| formula | case | functional | remark | initial Bader charge of the Ge recoil atom [e] | average Bader charge on the bonded Ge neighbours prior to recoil [e] | average Bader charge on the bonded Si neighbours prior to recoil [e] |
|---|---|---|---|---|---|---|
| Si0.5Ge0.5(100) surface whose Si–Ge dimers bear OH at Si and H at Ge, zigzagging across the row | recoil ejection of GeH from the surface, kick along the outward normal to the group GeH as a whole, which has 2 Ge-Ge and 1 Ge-Si bonds to the surface and whose Ge lies 2.09 Å below the highest atom, 1.22 nm² cell at 0 K | r²SCAN | Bader's method divides the host's own bonds unreliably | 0.19 | -0.21 | 1.05 |